When AgBaSi(11-20) surface in P6_3/mmc, hexagonal (slab thickness = 8.7 Å) is calculated with r2SCAN+SOC, the E_surf is 0.80 J/m2. We ran PET-MAD-S 1.6 (machine-learned potential) on eta-N2Ti3(11-20) surface (slab thickness = 4.5 Å) and found that its E_surf is 2.91 J/m2. When the (100) surface of Sr2Ti2Bi2OF2 in I4/mmm (8.1 Å film) is calculated with r2SCAN+SOC, the E_surf is 0.89 J/m2. When full-Heusler Cu2InMn(110) surface (slab thickness = 8.6 Å) is calculated with r2SCAN+rVV10, the E_surf is 1.42 J/m2. When Ag4Cu(110) surface in I4/m, tetragonal (slab thickness = 13.4 Å) is calculated with DFT-HSE06 (remark: doubtful: it includes the strain energy of another functional's geometry), the E_surf is 0.97 J/m2. We ran HISS on the (010) surface of Au8CuGe2 in C2/m (16.0 Å film) (remark: doubtful: it includes the strain energy of another functional's geometry) and found that its E_surf is 0.83 J/m2. We ran DFT-PBEsol on PdZn2Zr3(110) surface in P4/mmm, tetragonal (slab thickness = 9.4 Å) and found that its E_surf is 1.81 J/m2. We ran DFT-PBEsol on CNTaW(11-20) surface in P-6m2, hexagonal (slab thickness = 5.8 Å) and found that its E_surf is 3.43 J/m2. We ran DFT-HSE06 on Ge2LaRhZn(100) surface in I-4m2, tetragonal (slab thickness = 8.3 Å) (remark: doubtful: it includes the strain energy of another functional's geometry) and found that its E_surf is 1.28 J/m2. We ran r2SCAN+SOC on GePtSc(001) surface in Pnma, orthorhombic (slab thickness = 11.1 Å) (remark: doubtful: it includes the strain energy of another functional's geometry) and found that its E_surf is 1.80 J/m2. When CdNa2S4Sn(100) surface in I-4, tetragonal (slab thickness = 16.1 Å) is calculated with DFT-r2SCAN, the E_surf is 0.40 J/m2. When ordered AlP0.5As0.5(100) surface in Pmn2_1, orthorhombic (slab thickness = 9.8 Å) is calculated with DFT-r2SCAN, the E_surf is 0.85 J/m2. We ran SevenNet-0 (machine-learned potential) on Al2CeZn2(100) surface in I4/mmm, tetragonal (slab thickness = 4.2 Å) and found that its E_surf is 1.02 J/m2. We ran MEAM (force field) on Pd3V2(110) surface in I4/mmm, tetragonal (slab thickness = 7.6 Å) and found that its E_surf is 2.26 J/m2. When ordered Ba0.5Sr0.5CuSi(11-20) surface in P-3m1, trigonal (slab thickness = 4.1 Å) is calculated with DFT-r2SCAN, the E_surf is 0.88 J/m2. When As2LaLi3(10-10) surface in P-3m1, trigonal (slab thickness = 14.9 Å) is calculated with DFT-r2SCAN, the E_surf is 1.15 J/m2. When ScTi3(001) surface in Cmcm, orthorhombic (slab thickness = 4.7 Å) is calculated with DFT-r2SCAN, the E_surf is 1.70 J/m2. We ran DFT-r2SCAN on Hf3N4Nb(11-20) surface in R-3m, rhombohedral (slab thickness = 4.7 Å) and found that its E_surf is 2.81 J/m2. We ran BEEF-vdW on ordered PdTeSe0.5S0.5(100) surface in P2_1, monoclinic (slab thickness = 18.3 Å) (remark: doubtful: it includes the strain energy of another functional's geometry) and found that its E_surf is 0.28 J/m2. We ran GAM on Cl6CsHgTl(11-20) surface in P312, trigonal (slab thickness = 3.4 Å) (remark: doubtful: it includes the strain energy of another functional's geometry) and found that its E_surf is 0.07 J/m2. When the (001) surface of Zr4TaN4 in I4/m (4.6 Å film) is calculated with DFT-r2SCAN, the E_surf is 1.70 J/m2. We ran MACE-MPA-0 (machine-learned potential) on Au5Cu6Ni(010) surface in Cmmm, orthorhombic (slab thickness = 5.8 Å) and found that its E_surf is 0.97 J/m2. When the (110) surface of AgCu5Zn4 in P4/mmm (8.3 Å film) is calculated with DFT-r2SCAN (remark: doubtful: the cells may differ in a second way, such as a distortion that only some of them made, so their differences needn't come from the stated change), the E_surf is 1.26 J/m2. When Cr3V(010) surface in Cmcm, orthorhombic (slab thickness = 8.0 Å) is calculated with DFT-HSE06 (remark: doubtful: it includes the strain energy of another functional's geometry), the E_surf is 3.60 J/m2. When CaCu4Mg2(101) surface in I4/mcm, tetragonal (slab thickness = 11.1 Å) is calculated with DFT (LDA) (remark: doubtful: it includes the strain energy of another functional's geometry), the E_surf is 1.39 J/m2. We ran DFT-PBEsol on AgHf6Sb2(10-10) surface in P-62m, hexagonal (slab thickness = 20.0 Å) and found that its E_surf is 1.82 J/m2. We ran r2SCAN+D3(BJ)-ATM on AgCu4Zn5(110) surface in P4/mmm, tetragonal (slab thickness = 4.0 Å) and found that its E_surf is 1.44 J/m2. When SeZn(11-20) surface in R3m, rhombohedral (slab thickness = 4.0 Å) is calculated with PET-OMat-S+D3(BJ) (machine-learned potential), the E_surf is 0.45 J/m2. Measurements on SeZn (F-43m) find a surface energy of 0.6 J/m² ((110) face, fracture energy, fracture experiments). When Al3CuPd2(101) surface in P4/mmm, tetragonal (slab thickness = 8.6 Å) is calculated with DFT-HSE06 (remark: doubtful: it includes the strain energy of another functional's geometry), the E_surf is 1.75 J/m2. We ran vdW-DF-cx on ordered Hf0.5Ti0.5Se2(110) surface in Imma, orthorhombic (slab thickness = 7.7 Å) (remark: doubtful: it includes the strain energy of another functional's geometry) and found that its E_surf is 0.64 J/m2. We ran PET-OMAD-S (machine-learned potential) on the (100) surface of SrMg2PtIn in I4mm (13.1 Å film) and found that its E_surf is 0.76 J/m2. We ran DFT-PBEsol on AsCoNi(110) surface in F-43m, cubic (slab thickness = 3.8 Å) and found that its E_surf is 1.57 J/m2.